ωB97X-D3(BJ) run on gas-phase reaction Mo(cyclo[CH2CHCHCHCHCHCH])(CO)2 + Si(OH)(OSiH3)3 → MoH(OSi(OSiH3)3)(cyclo[CH2CHCHCHCHCHCH])(CO)2, second reactant: a molecular model of a lone silanol; surface modeled: silica (remark: the path may end in a higher isomer of the product) finished: ΔS_rxn at 298 K and 1 bar = -224.1 J/(mol K), zero-point energy correction to the reaction enthalpy = -0.3 kJ mol⁻¹